Relaxed structures from a DFT study of these cases:
- the reaction Zr(tfac)2* + F* + Htfac(g) → Zr(tfac)3* + HF(g) (tfac = trifluoroacetylacetonate) at the added Zr atom (originally bonded to 6 F) on β-ZrF4(100) with one added ZrF4 unit
- the reaction Zr(tfac)3* + F* → ZrF(tfac)3(g) (tfac = trifluoroacetylacetonate) at the added Zr atom (originally bonded to 6 F) on β-ZrF4(100) with one added ZrF4 unit
- the reaction Zr* + 4 F* → ZrF4(g) at the added Zr atom (originally bonded to 6 F) on β-ZrF4(100) with one added ZrF4 unit
- the reaction Zr* + 4 F* + 3 Htfac(g) → ZrF(tfac)3(g) + 3 HF(g) (tfac = trifluoroacetylacetonate) at the added Zr atom (originally bonded to 6 F) on β-ZrF4(100) with one added ZrF4 unit
- the etch reaction ZrF4(s) + 3 Htfac(g) → ZrF(tfac)3(g) + 3 HF(g) (tfac = trifluoroacetylacetonate) of bulk ZrF4 (C2/c)
- the added Zr atom (originally bonded to 6 F) carrying 2 tfac (the surface has 2 F fewer; tfac = trifluoroacetylacetonate) on β-ZrF4(100) with one added ZrF4 unit
- the added Zr atom (originally bonded to 6 F) carrying 3 tfac (the surface has 3 F fewer; tfac = trifluoroacetylacetonate) on β-ZrF4(100) with one added ZrF4 unit

They can include metastable forms and reference structures, such as a clean host or a free molecule. Learned potentials proposed many of the starting structures, and made any amorphous part.

A slab (C15F138H12O6Zr33), relaxed in r2SCAN+rVV10 with the first 54 atoms held:
204
Lattice="12.5928 0 0 3.1541 12.1914 0 0 0 35" pbc="T T F"
F 8.293 0.229 6.013
F 3.203 1.425 6
F 3.574 6.325 6.014
F 11.076 7.521 6
F 10.513 4.226 6.604
F 6.764 6.041 6.618
F 5.794 10.322 6.604
F 14.638 12.137 6.617
F 1.495 4.386 6.896
F 9.369 10.482 6.896
F 5.878 0.895 7.079
F 13.751 6.991 7.079
F 4.005 3.724 7.285
F 11.879 9.819 7.285
Zr 4.113 1.719 7.613
Zr 2.83 5.574 7.57
Zr 11.987 7.815 7.613
Zr 10.704 11.67 7.57
F 10.845 2.102 8.087
F 6.126 8.197 8.088
F 8.74 5.354 8.188
F 4.021 11.45 8.188
F 11.486 5.972 8.32
F 6.767 12.068 8.32
F 4.787 5.819 8.4
F 12.66 11.915 8.4
Zr 11.532 0.152 8.48
Zr 10.416 4.125 8.471
Zr 6.812 6.248 8.48
Zr 5.697 10.221 8.471
F 7.436 0.999 9.049
F 2.662 2.151 9
F 2.717 7.094 9.049
F 10.536 8.247 9.001
F 0.376 1.393 9.327
F 5.309 2.244 9.284
F 8.855 3.015 9.265
F 12.305 3.808 9.312
F 6.688 4.335 9.289
F 8.249 7.488 9.327
F 13.182 8.34 9.285
F 4.135 9.111 9.265
F 7.586 9.904 9.312
F 14.561 10.431 9.289
F 2.225 4.56 9.396
F 10.1 10.656 9.396
F 10.72 0.757 10.428
Zr 7.088 2.545 10.386
Zr 1.327 2.974 10.4
F 10.132 5.055 10.414
F 6.001 6.853 10.428
Zr 2.369 8.641 10.386
Zr 9.201 9.069 10.4
F 5.413 11.15 10.414
F 6.218 0.956 11.436
F 1.819 1.186 11.442
F 14.062 7.05 11.439
F 8.644 1.645 11.493
F 3.087 3.323 11.502
F 8.031 4.049 11.47
F 13.379 4.648 11.517
F 9.697 7.289 11.454
F 3.909 7.735 11.502
F 10.984 9.457 11.463
F 3.307 10.152 11.472
F 8.685 10.747 11.535
F 12.278 2.456 11.563
F 5.631 3.49 11.562
F 7.553 8.56 11.55
F 13.499 9.551 11.558
Zr 4.663 11.491 12.343
F 12.208 0.093 12.393
Zr 10.601 1.461 12.375
F 10.293 3.486 12.402
Zr 9.377 5.382 12.361
F 7.488 6.185 12.367
Zr 5.888 7.562 12.353
F 5.562 9.583 12.378
F 12.96 11.772 12.748
F 5.087 5.696 12.758
F 11.396 5.693 12.753
F 6.661 11.798 12.752
F 4.598 1.789 13.113
F 2.686 5.147 13.097
Zr 13.403 5.973 13.132
Zr 4.317 3.817 13.178
F 12.502 7.888 13.238
Zr 12.158 9.912 13.179
F 10.559 11.296 13.161
Zr 8.679 12.096 13.158
F 2.227 7.304 13.946
F 10.43 8.921 13.866
F 1.516 0.682 13.959
F 6.875 1.296 13.969
F 9.292 1.758 14
F 13.111 4.017 13.993
F 9.38 6.721 13.966
F 4.601 7.897 14.003
F 7.079 7.983 14.034
F 14.162 9.747 14.008
F 8.265 10.182 13.977
F 11.8 1.887 14.08
F 2.717 2.834 14.107
F 6.199 3.648 14.13
F 8.634 4.279 14.062
F 3.958 10.438 14.07
F 4.834 0.247 15.111
Zr 0.978 2.323 15.135
F 4.148 4.672 15.097
F 12.735 6.204 15.083
Zr 8.829 8.466 15.077
Zr 3.081 8.803 15.069
F 12.048 10.545 15.114
Zr 7.827 2.679 15.186
F 9.731 10.132 15.987
F 8.041 6.759 16.076
F 13.915 8.227 16.086
F 12.751 0.659 16.154
F 8.097 0.798 16.184
F 9.604 2.973 16.231
F 1.899 3.925 16.239
F 10.505 7.69 16.164
F 4.819 9.252 16.229
F 2.568 1.466 16.287
F 6.052 2.248 16.292
F 3.551 7.067 16.26
F 7.456 9.185 16.417
F 12.193 3.072 16.491
F 15.202 10.245 16.511
F 7.5 4.245 16.552
Zr 3.375 5.147 17.033
Zr 12.353 7.185 16.972
Zr 4.492 1.139 17.059
F 11.325 5.387 17.068
F 13.234 11.763 17.079
F 5.45 5.451 17.212
Zr 11.131 11.099 17.208
F 6.722 11.481 17.157
F 4.051 3.196 17.408
F 14.08 6.06 17.398
F 12.169 9.287 17.369
F 9.284 12.144 17.519
Zr 15.092 11.843 17.807
Zr 7.415 5.929 17.851
Zr 5.94 9.706 17.89
Zr 10.727 3.523 17.987
F 6.2 7.639 17.958
F 4.459 11.316 18.062
F 9.186 4.96 18.288
F 11.711 1.547 18.425
F 10.005 9.711 18.448
F 8.655 7.465 18.49
F 4.247 1.144 18.947
F 9.382 2.485 18.866
F 3.457 5.331 18.924
F 12.17 7.139 18.853
F 11.538 11.772 18.934
F 7.507 9.866 19.101
F 11.839 4.1 19.414
F 4.821 9.218 19.367
F 14.684 11.005 19.453
O 6.734 5.374 19.653
H 5.041 3.49 19.933
Zr 9.173 8.825 20.172
C 5.849 5.347 20.597
O 9.726 6.836 20.711
O 7.262 7.9 20.673
H 14.061 8.632 20.712
O 11.228 9.027 20.671
O 9.224 10.88 20.689
H 7.635 0.896 20.766
H 5.912 1.202 20.847
C 5.219 4.029 20.862
F 9.653 4.256 21.217
C 6.238 7.664 21.341
C 12.069 8.349 21.343
C 6.756 0.806 21.413
H 4.291 4.128 21.42
C 5.531 6.459 21.363
H 5.928 3.446 21.457
C 10.639 6.405 21.481
C 13.416 8.951 21.539
H 13.361 10.036 21.502
C 9.668 11.553 21.667
C 11.784 7.069 21.853
F 6.252 9.964 21.933
C 10.336 5.025 22.07
H 4.703 6.373 22.051
H 6.918 1.368 22.33
C 5.739 8.782 22.281
O 9.098 8.827 22.344
F 4.403 8.879 22.27
F 11.435 4.367 22.451
H 12.515 6.566 22.467
H 13.876 8.61 22.466
C 9.897 10.982 22.934
F 9.561 5.191 23.164
C 9.535 9.674 23.182
F 6.116 8.521 23.544
H 10.252 11.601 23.743
F 10.68 8.23 24.647
C 9.664 9.112 24.603
F 8.553 8.473 24.972
F 9.919 10.065 25.511

A slab (C15F138H12O6Zr33), relaxed in r2SCAN+rVV10 with the first 54 atoms held:
204
Lattice="12.5928 0 0 3.1541 12.1914 0 0 0 35" pbc="T T F"
F 8.293 0.229 6.013
F 3.203 1.425 6
F 3.574 6.325 6.014
F 11.076 7.521 6
F 10.513 4.226 6.604
F 6.764 6.041 6.618
F 5.794 10.322 6.604
F 14.638 12.137 6.617
F 1.495 4.386 6.896
F 9.369 10.482 6.896
F 5.878 0.895 7.079
F 13.751 6.991 7.079
F 4.005 3.724 7.285
F 11.879 9.819 7.285
Zr 4.113 1.719 7.613
Zr 2.83 5.574 7.57
Zr 11.987 7.815 7.613
Zr 10.704 11.67 7.57
F 10.845 2.102 8.087
F 6.126 8.197 8.088
F 8.74 5.354 8.188
F 4.021 11.45 8.188
F 11.486 5.972 8.32
F 6.767 12.068 8.32
F 4.787 5.819 8.4
F 12.66 11.915 8.4
Zr 11.532 0.152 8.48
Zr 10.416 4.125 8.471
Zr 6.812 6.248 8.48
Zr 5.697 10.221 8.471
F 7.436 0.999 9.049
F 2.662 2.151 9
F 2.717 7.094 9.049
F 10.536 8.247 9.001
F 0.376 1.393 9.327
F 5.309 2.244 9.284
F 8.855 3.015 9.265
F 12.305 3.808 9.312
F 6.688 4.335 9.289
F 8.249 7.488 9.327
F 13.182 8.34 9.285
F 4.135 9.111 9.265
F 7.586 9.904 9.312
F 14.561 10.431 9.289
F 2.225 4.56 9.396
F 10.1 10.656 9.396
F 10.72 0.757 10.428
Zr 7.088 2.545 10.386
Zr 1.327 2.974 10.4
F 10.132 5.055 10.414
F 6.001 6.853 10.428
Zr 2.369 8.641 10.386
Zr 9.201 9.069 10.4
F 5.413 11.15 10.414
F 6.218 0.955 11.436
F 1.819 1.186 11.442
F 14.062 7.049 11.44
F 8.644 1.645 11.493
F 3.086 3.323 11.502
F 8.031 4.049 11.469
F 13.379 4.648 11.517
F 9.697 7.288 11.454
F 3.909 7.735 11.502
F 7.553 8.56 11.55
F 10.983 9.457 11.463
F 3.307 10.152 11.472
F 8.684 10.747 11.536
F 12.278 2.456 11.564
F 5.631 3.49 11.562
F 13.499 9.55 11.557
Zr 4.663 11.491 12.343
F 12.208 0.093 12.393
Zr 10.601 1.461 12.375
F 10.293 3.486 12.403
Zr 9.377 5.382 12.361
F 7.487 6.185 12.367
Zr 5.888 7.561 12.353
F 5.561 9.582 12.377
F 12.96 11.771 12.747
F 5.087 5.696 12.759
F 11.396 5.693 12.754
F 6.66 11.797 12.754
F 4.597 1.788 13.111
F 2.686 5.146 13.097
Zr 13.403 5.973 13.133
Zr 4.316 3.816 13.179
F 12.503 7.888 13.239
Zr 12.158 9.912 13.18
F 10.559 11.296 13.161
Zr 8.678 12.096 13.157
F 2.228 7.303 13.947
F 10.43 8.92 13.866
F 1.515 0.682 13.959
F 6.873 1.295 13.969
F 9.291 1.756 13.999
F 13.111 4.016 13.994
F 9.381 6.72 13.966
F 4.602 7.897 14.004
F 7.08 7.985 14.032
F 14.164 9.746 14.006
F 8.267 10.183 13.979
F 11.8 1.887 14.081
F 2.718 2.834 14.109
F 6.197 3.647 14.132
F 8.632 4.279 14.06
F 3.96 10.438 14.07
F 4.832 0.249 15.111
Zr 0.978 2.323 15.135
F 4.146 4.673 15.098
F 12.737 6.204 15.084
Zr 8.829 8.466 15.077
Zr 3.081 8.803 15.069
F 12.051 10.545 15.112
Zr 7.827 2.677 15.186
F 9.734 10.129 15.991
F 8.04 6.758 16.072
F 13.916 8.227 16.087
F 12.749 0.658 16.155
F 8.096 0.797 16.184
F 9.605 2.974 16.227
F 1.897 3.926 16.24
F 10.505 7.687 16.165
F 4.815 9.253 16.232
F 2.565 1.466 16.289
F 6.053 2.247 16.294
F 3.551 7.066 16.261
F 7.455 9.185 16.414
F 12.193 3.07 16.493
F 15.198 10.248 16.508
F 7.499 4.243 16.551
Zr 3.375 5.147 17.033
Zr 12.354 7.185 16.973
Zr 4.49 1.138 17.059
F 11.33 5.385 17.069
F 13.23 11.763 17.087
F 5.451 5.448 17.21
Zr 11.13 11.101 17.214
F 6.718 11.481 17.155
F 4.05 3.195 17.408
F 14.081 6.061 17.404
F 12.169 9.288 17.368
F 9.281 12.141 17.518
Zr 7.414 5.928 17.845
Zr 15.091 11.842 17.809
Zr 5.94 9.705 17.892
Zr 10.725 3.522 17.986
F 6.198 7.638 17.952
F 4.457 11.313 18.066
F 9.186 4.96 18.282
F 11.709 1.546 18.428
F 8.656 7.465 18.482
F 10.011 9.712 18.455
F 4.243 1.142 18.947
F 9.375 2.483 18.855
F 3.464 5.329 18.925
F 12.168 7.141 18.853
F 11.526 11.781 18.94
F 7.514 9.863 19.092
F 11.828 4.098 19.421
F 4.831 9.219 19.376
F 14.681 10.996 19.451
O 6.739 5.376 19.651
H 5.034 3.495 19.938
Zr 9.175 8.812 20.167
C 5.867 5.34 20.605
O 9.725 6.819 20.694
O 7.26 7.898 20.663
H 14.04 8.645 20.702
O 11.226 9.013 20.681
O 9.204 10.854 20.715
H 7.509 0.899 20.77
C 5.252 4.015 20.87
H 5.791 1.178 20.971
F 9.637 4.241 21.213
H 5.99 3.423 21.418
C 5.553 6.445 21.383
C 6.254 7.653 21.355
C 12.062 8.331 21.354
C 6.676 0.784 21.472
H 4.349 4.097 21.47
C 10.628 6.388 21.476
C 13.411 8.928 21.553
H 13.353 10.014 21.558
C 9.619 11.524 21.709
C 11.77 7.051 21.861
F 6.27 9.95 21.955
C 10.314 5.012 22.068
H 4.737 6.35 22.084
C 5.774 8.764 22.312
O 9.098 8.779 22.343
F 4.438 8.852 22.336
H 6.885 1.331 22.389
F 11.406 4.351 22.463
H 12.494 6.546 22.482
H 13.887 8.554 22.458
C 9.836 10.944 22.972
F 9.529 5.187 23.154
C 9.505 9.622 23.197
F 6.186 8.502 23.565
H 10.165 11.559 23.795
C 9.666 9.045 24.609
F 10.859 8.422 24.697
F 8.718 8.152 24.887
F 9.64 9.995 25.555

A slab (C15F138H12O6Zr33), relaxed in r2SCAN+rVV10 with the first 54 atoms held:
204
Lattice="12.5928 0 0 3.1541 12.1914 0 0 0 35" pbc="T T F"
F 8.293 0.229 6.013
F 3.203 1.425 6
F 3.574 6.325 6.014
F 11.076 7.521 6
F 10.513 4.226 6.604
F 6.764 6.041 6.618
F 5.794 10.322 6.604
F 14.638 12.137 6.617
F 1.495 4.386 6.896
F 9.369 10.482 6.896
F 5.878 0.895 7.079
F 13.751 6.991 7.079
F 4.005 3.724 7.285
F 11.879 9.819 7.285
Zr 4.113 1.719 7.613
Zr 2.83 5.574 7.57
Zr 11.987 7.815 7.613
Zr 10.704 11.67 7.57
F 10.845 2.102 8.087
F 6.126 8.197 8.088
F 8.74 5.354 8.188
F 4.021 11.45 8.188
F 11.486 5.972 8.32
F 6.767 12.068 8.32
F 4.787 5.819 8.4
F 12.66 11.915 8.4
Zr 11.532 0.152 8.48
Zr 10.416 4.125 8.471
Zr 6.812 6.248 8.48
Zr 5.697 10.221 8.471
F 7.436 0.999 9.049
F 2.662 2.151 9
F 2.717 7.094 9.049
F 10.536 8.247 9.001
F 0.376 1.393 9.327
F 5.309 2.244 9.284
F 8.855 3.015 9.265
F 12.305 3.808 9.312
F 6.688 4.335 9.289
F 8.249 7.488 9.327
F 13.182 8.34 9.285
F 4.135 9.111 9.265
F 7.586 9.904 9.312
F 14.561 10.431 9.289
F 2.225 4.56 9.396
F 10.1 10.656 9.396
F 10.72 0.757 10.428
Zr 7.088 2.545 10.386
Zr 1.327 2.974 10.4
F 10.132 5.055 10.414
F 6.001 6.853 10.428
Zr 2.369 8.641 10.386
Zr 9.201 9.069 10.4
F 5.413 11.15 10.414
F 6.215 0.955 11.433
F 1.82 1.186 11.442
F 14.062 7.05 11.437
F 8.643 1.644 11.493
F 3.087 3.327 11.501
F 8.031 4.049 11.469
F 13.38 4.649 11.518
F 9.697 7.29 11.455
F 3.909 7.735 11.502
F 10.986 9.457 11.462
F 3.308 10.151 11.473
F 8.685 10.746 11.534
F 12.278 2.456 11.564
F 5.631 3.49 11.563
F 7.552 8.56 11.551
F 13.5 9.551 11.559
Zr 4.663 11.491 12.345
F 12.207 0.093 12.392
Zr 10.6 1.462 12.376
F 10.293 3.487 12.401
Zr 9.376 5.381 12.361
F 7.488 6.185 12.365
Zr 5.888 7.561 12.353
F 5.562 9.583 12.381
F 12.96 11.772 12.75
F 5.087 5.696 12.76
F 11.395 5.694 12.753
F 6.661 11.799 12.753
F 4.598 1.791 13.114
F 2.686 5.149 13.103
Zr 13.403 5.973 13.132
Zr 4.316 3.817 13.18
F 12.502 7.887 13.236
Zr 12.159 9.912 13.177
F 10.56 11.295 13.158
Zr 8.68 12.097 13.154
F 2.226 7.308 13.941
F 10.434 8.921 13.866
F 1.511 0.68 13.957
F 6.878 1.3 13.963
F 9.291 1.763 13.999
F 13.104 4.02 13.993
F 9.38 6.72 13.968
F 4.602 7.895 14.004
F 7.08 7.979 14.036
F 14.158 9.746 14.016
F 8.266 10.177 13.973
F 11.798 1.889 14.079
F 2.707 2.835 14.095
F 6.201 3.653 14.129
F 8.633 4.284 14.061
F 3.956 10.434 14.072
F 4.847 0.25 15.103
Zr 0.976 2.327 15.133
F 4.15 4.657 15.104
F 12.736 6.203 15.085
Zr 8.831 8.462 15.074
Zr 3.083 8.797 15.072
F 12.046 10.555 15.112
Zr 7.821 2.684 15.187
F 9.73 10.134 15.98
F 8.042 6.752 16.083
F 13.924 8.216 16.091
F 12.745 0.661 16.151
F 8.098 0.805 16.181
F 9.604 2.985 16.225
F 1.896 3.926 16.236
F 10.507 7.689 16.163
F 4.816 9.242 16.237
F 2.563 1.468 16.27
F 6.049 2.25 16.293
F 3.551 7.049 16.252
F 7.464 9.168 16.42
F 12.191 3.074 16.496
F 15.205 10.239 16.517
F 7.5 4.246 16.563
Zr 3.381 5.135 17.045
Zr 12.355 7.18 16.972
Zr 4.484 1.127 17.052
F 11.315 5.387 17.074
F 6.708 11.46 17.063
F 13.245 11.771 17.059
F 5.458 5.448 17.216
Zr 11.138 11.102 17.188
F 4.038 3.18 17.415
F 14.08 6.051 17.412
F 12.177 9.285 17.354
F 9.288 12.146 17.521
Zr 15.096 11.846 17.803
Zr 7.411 5.938 17.858
Zr 5.951 9.719 17.882
Zr 10.718 3.52 17.988
F 6.192 7.651 17.964
F 4.467 11.327 18.05
F 9.169 4.957 18.31
F 11.712 1.549 18.428
F 10.022 9.712 18.43
F 8.652 7.481 18.481
F 9.37 2.468 18.845
F 4.141 1.034 18.914
F 3.49 5.365 18.929
F 12.163 7.137 18.853
F 11.571 11.748 18.918
F 7.533 9.934 19.072
F 11.798 4.103 19.438
F 4.862 9.271 19.399
F 14.694 11.007 19.454
O 6.724 5.471 19.697
F 5.2 3.371 20.005
Zr 9.183 8.852 20.15
C 5.887 5.542 20.673
O 9.667 6.85 20.718
O 7.265 8.005 20.651
H 14.05 8.454 20.675
O 11.238 8.986 20.671
O 9.296 10.907 20.677
H 7.876 0.819 20.764
H 6.181 1.243 20.807
C 5.254 4.201 21.044
F 9.557 4.254 21.209
C 12.058 8.278 21.337
C 6.979 0.788 21.392
C 6.289 7.859 21.415
H 13.425 9.91 21.437
C 10.557 6.392 21.497
C 5.585 6.621 21.452
C 13.434 8.825 21.502
F 4.029 4.332 21.556
C 9.801 11.556 21.643
C 11.728 7.016 21.864
F 6.026 3.622 21.992
H 6.318 9.899 22.024
C 10.19 5.03 22.092
H 4.803 6.5 22.187
H 7.156 1.345 22.307
O 9.074 8.87 22.33
C 5.882 8.954 22.341
H 13.887 8.486 22.433
H 4.796 9.034 22.382
H 12.446 6.488 22.473
F 11.247 4.362 22.563
C 10.006 10.973 22.912
F 9.343 5.234 23.124
C 9.551 9.697 23.167
H 6.246 8.72 23.346
H 10.396 11.574 23.718
C 9.54 9.16 24.6
F 10.235 8.018 24.683
F 8.277 8.895 24.982
F 10.06 10.022 25.482

A slab (C15F138H12O6Zr33), relaxed in r2SCAN+rVV10 with the first 54 atoms held:
204
Lattice="12.5928 0 0 3.1541 12.1914 0 0 0 35" pbc="T T F"
F 8.293 0.229 6.013
F 3.203 1.425 6
F 3.574 6.325 6.014
F 11.076 7.521 6
F 10.513 4.226 6.604
F 6.764 6.041 6.618
F 5.794 10.322 6.604
F 14.638 12.137 6.617
F 1.495 4.386 6.896
F 9.369 10.482 6.896
F 5.878 0.895 7.079
F 13.751 6.991 7.079
F 4.005 3.724 7.285
F 11.879 9.819 7.285
Zr 4.113 1.719 7.613
Zr 2.83 5.574 7.57
Zr 11.987 7.815 7.613
Zr 10.704 11.67 7.57
F 10.845 2.102 8.087
F 6.126 8.197 8.088
F 8.74 5.354 8.188
F 4.021 11.45 8.188
F 11.486 5.972 8.32
F 6.767 12.068 8.32
F 4.787 5.819 8.4
F 12.66 11.915 8.4
Zr 11.532 0.152 8.48
Zr 10.416 4.125 8.471
Zr 6.812 6.248 8.48
Zr 5.697 10.221 8.471
F 7.436 0.999 9.049
F 2.662 2.151 9
F 2.717 7.094 9.049
F 10.536 8.247 9.001
F 0.376 1.393 9.327
F 5.309 2.244 9.284
F 8.855 3.015 9.265
F 12.305 3.808 9.312
F 6.688 4.335 9.289
F 8.249 7.488 9.327
F 13.182 8.34 9.285
F 4.135 9.111 9.265
F 7.586 9.904 9.312
F 14.561 10.431 9.289
F 2.225 4.56 9.396
F 10.1 10.656 9.396
F 10.72 0.757 10.428
Zr 7.088 2.545 10.386
Zr 1.327 2.974 10.4
F 10.132 5.055 10.414
F 6.001 6.853 10.428
Zr 2.369 8.641 10.386
Zr 9.201 9.069 10.4
F 5.413 11.15 10.414
F 6.224 0.954 11.449
F 1.829 1.187 11.445
F 9.703 7.292 11.446
F 8.645 1.644 11.485
F 3.088 3.322 11.496
F 8.029 4.054 11.462
F 13.376 4.651 11.519
F 14.083 7.057 11.45
F 3.919 7.741 11.493
F 10.971 9.441 11.494
F 3.308 10.151 11.463
F 12.282 2.46 11.565
F 5.627 3.481 11.557
F 7.555 8.562 11.559
F 13.492 9.573 11.552
F 8.688 10.738 11.552
Zr 9.378 5.39 12.345
Zr 4.664 11.488 12.343
F 12.215 0.1 12.37
Zr 10.604 1.468 12.373
F 10.294 3.493 12.388
F 7.49 6.195 12.36
Zr 5.888 7.561 12.365
F 5.565 9.583 12.397
F 5.09 5.689 12.742
F 11.387 5.69 12.765
F 6.674 11.777 12.774
F 12.974 11.779 12.769
F 4.609 1.785 13.132
F 2.684 5.157 13.082
Zr 13.398 5.97 13.145
F 10.578 11.289 13.147
Zr 4.306 3.816 13.17
F 12.497 7.885 13.181
Zr 12.171 9.911 13.17
Zr 8.69 12.093 13.169
F 1.516 0.659 13.961
F 6.888 1.268 14.016
F 9.284 1.804 13.972
F 13.109 4.021 14.012
F 8.618 4.337 14.026
F 9.374 6.755 13.955
F 2.202 7.3 14.001
F 4.573 7.883 13.986
F 10.524 8.946 14.026
F 14.12 9.734 14.043
F 3.893 10.433 14.032
F 11.805 1.873 14.079
F 2.706 2.826 14.095
F 6.201 3.652 14.106
F 7.084 7.968 14.071
F 8.364 10.17 14.051
F 4.838 0.218 15.115
Zr 0.981 2.298 15.146
F 4.139 4.686 15.067
F 12.719 6.244 15.079
Zr 8.843 8.41 15.138
Zr 3.08 8.806 15.102
F 12.069 10.669 15.123
Zr 7.831 2.753 15.171
F 9.63 3.126 16.132
F 13.891 8.305 16.144
F 4.898 9.326 16.07
F 0.167 0.642 16.179
F 8.254 0.918 16.204
F 1.886 3.891 16.235
F 8.128 6.786 16.238
F 10.499 7.572 16.191
F 2.579 1.398 16.272
F 6.102 2.224 16.277
F 3.568 7.109 16.29
F 9.77 9.999 16.252
F 7.455 9.172 16.443
F 12.19 3.036 16.491
F 7.464 4.284 16.527
F 2.69 10.254 16.582
Zr 3.362 5.127 17.022
Zr 12.359 7.191 17.002
Zr 4.516 1.134 17.05
F 11.438 5.345 17.113
Zr 11.23 11.215 17.055
F 6.844 11.429 17.244
F 13.298 11.754 17.224
F 4.061 3.155 17.276
F 5.386 5.438 17.255
F 14.107 6.079 17.342
F 11.972 9.266 17.386
F 9.396 12.161 17.444
Zr 5.889 9.662 17.834
F 6.162 7.605 17.917
Zr 15.207 11.841 17.91
Zr 10.71 3.511 17.962
Zr 7.34 5.863 17.993
F 4.595 11.435 18.125
F 9.229 4.991 18.238
F 11.736 1.554 18.448
F 9.302 2.411 18.667
F 4.335 9.075 18.8
F 4.356 1.152 18.931
F 3.304 5.051 18.903
F 12.251 7.099 18.879
F 11.377 11.319 18.926
F 8.337 7.296 19.066
F 7.215 9.639 19.313
F 11.612 4.036 19.544
F 6.786 4.821 19.469
F 14.832 11.124 19.606
H 6.322 0.77 20.318
F 12.853 9.218 20.421
H 3.476 6.803 20.488
O 10.356 8.418 20.649
O 9.046 10.57 20.85
H 7.93 0.499 21.005
H 4.73 5.65 20.976
O 6.335 7.54 20.964
Zr 8.226 8.561 21.002
C 6.858 0.502 21.224
C 11.212 7.673 21.213
C 4.206 6.557 21.263
F 13.596 7.389 21.321
C 12.608 8.298 21.347
H 8.957 3.96 21.374
C 5.15 7.693 21.407
O 8.65 6.544 21.581
F 5.082 12.155 21.583
C 9.613 11.329 21.678
C 9.705 5.878 21.828
C 10.994 6.429 21.769
H 6.679 1.237 22.008
C 4.707 8.895 21.987
O 6.832 9.936 21.962
H 11.837 5.843 22.099
C 9.501 4.444 22.189
H 3.64 6.41 22.184
C 5.582 9.941 22.17
H 3.668 9.001 22.259
H 10.439 3.923 22.362
F 12.672 8.913 22.553
C 5.055 11.302 22.629
O 8.942 8.766 22.959
C 9.902 10.946 23.015
H 8.866 4.382 23.075
F 3.795 11.249 23.077
C 9.554 9.729 23.539
H 10.422 11.648 23.648
F 5.819 11.82 23.595
F 10.606 8.257 25.047
C 9.899 9.395 24.99
F 10.614 10.354 25.589
F 8.776 9.213 25.702

A molecule (C15F10H12O6Zr), relaxed in r2SCAN+rVV10:
44
C15F10H12O6Zr
Zr -0.757 -0.789 0.757
F -1.888 -1.913 1.818
O -0.063 -0.881 -1.318
C -0.599 -0.492 -2.394
C 0.395 -0.411 -3.556
F -0.164 0.015 -4.696
F 1.393 0.434 -3.247
F 0.939 -1.614 -3.789
C -1.927 -0.168 -2.598
C -2.87 -0.298 -1.564
C -4.313 -0.006 -1.817
O -2.57 -0.666 -0.388
H -2.252 0.144 -3.578
H -4.592 0.878 -1.237
H -4.918 -0.833 -1.444
H -4.525 0.173 -2.867
O 0.352 -2.624 0.647
C 1.542 -2.868 0.282
C 1.776 -4.349 -0.031
F 1.529 -5.1 1.05
F 0.953 -4.75 -1.009
F 3.034 -4.601 -0.426
C 2.584 -1.972 0.167
C 2.424 -0.618 0.523
C 3.579 0.326 0.427
O 1.329 -0.133 0.932
H 3.549 -2.324 -0.158
H 3.383 1.017 -0.397
H 3.639 0.923 1.337
H 4.522 -0.183 0.245
O -0.911 1.319 0.154
C -0.582 2.383 0.75
C -0.536 3.596 -0.183
F -0.202 4.731 0.447
F 0.362 3.39 -1.159
F -1.731 3.785 -0.762
C -0.294 2.538 2.094
C -0.39 1.455 2.986
C -0.159 1.658 4.448
O -0.687 0.278 2.624
H -0.043 3.516 2.471
H 0.058 2.693 4.697
H 0.67 1.021 4.764
H -1.039 1.32 4.997

A molecule (C15F10H12O6Zr), relaxed in r2SCAN+rVV10:
44
C15F10H12O6Zr
Zr -0.439 0.648 -0.629
F -0.753 2.241 -1.637
O -2.411 0.129 -1.401
C -3.575 0.093 -0.922
C -4.647 -0.267 -1.958
F -4.617 0.592 -2.982
F -5.887 -0.253 -1.445
F -4.42 -1.497 -2.444
C -3.943 0.315 0.396
C -2.972 0.595 1.367
C -3.36 0.789 2.797
O -1.731 0.69 1.105
H -4.981 0.247 0.678
H -4.431 0.694 2.956
H -3.025 1.775 3.124
H -2.83 0.056 3.409
O 0.64 -0.688 0.723
C 1.512 -0.475 1.617
C 2.074 -1.768 2.213
F 3.023 -1.556 3.135
F 1.093 -2.479 2.792
F 2.61 -2.531 1.245
C 1.967 0.742 2.077
C 1.433 1.964 1.608
C 1.948 3.254 2.162
O 0.539 2.047 0.725
H 2.73 0.761 2.838
H 1.119 3.944 2.316
H 2.511 3.119 3.083
H 2.604 3.704 1.413
O 1.6 0.849 -1.433
C 2.413 -0.027 -1.833
C 3.849 0.496 -1.954
F 3.909 1.508 -2.829
F 4.269 0.957 -0.764
F 4.716 -0.446 -2.354
C 2.134 -1.344 -2.165
C 0.818 -1.826 -2.151
C 0.516 -3.222 -2.582
O -0.18 -1.125 -1.788
H 2.933 -1.989 -2.492
H 0.17 -3.783 -1.71
H 1.38 -3.723 -3.01
H -0.307 -3.21 -3.298
